{"compound": "Ca₃GaZn₂", "space_group": "P4/mmm", "method": "PET-OMat-S (machine-learned potential)", "softest optical mode frequency at q = 0 (negative if unstable) [cm^-1]": 79.80}
{"compound": "BaCaSr₄", "space_group": "P4/mmm", "method": "DFT-PBEsol", "softest optical mode frequency at q = 0 (negative if unstable) [cm^-1]": 49.93}